Ba2CrO6Sb (C2/m), on the lattice of Sr2CrSbO6 | PBEsol | net magnetic moment 0.3 μB/atom
AgNNi3 (Pm-3m) | LDA (VWN) | net magnetic moment 0.0 μB/atom
GdNaSe2 (R-3m) | r²SCAN50 | net magnetic moment 1.8 μB/atom
Cr2MgO6Sn (R3), on the lattice of MnCr2SnO6 | r2SCAN | net magnetic moment 0.6 μB/atom
CuMnPt8 (P4/m) | PBEsol+SOC (remark: not the ground state) | net magnetic moment 0.4 μB/atom
Br6TiV (P-31m), on the lattice of HfVBr6 | rVV10 | net magnetic moment 0.0 μB/atom
MnPd5 (Cmmm) | v2-sregTM | net magnetic moment 0.9 μB/atom